Within HSE, HgAg2GeTe3S [P1] (remark: doubtful: it includes the strain energy of another functional's geometry) is found to have an enthalpy of mixing ΔH_mix from the I-4 end members Ag2HgGeTe4 and Ag2HgGeS4 of 17.12 meV per atom.